Formula, Symmetry, Method, Enthalpy of formation [eV atom⁻¹]
AuPt, "Pm-3m, #221", DFT (LDA), 0.12
AuFeOTe, "Cmme, #67", DFT (PBE), -0.30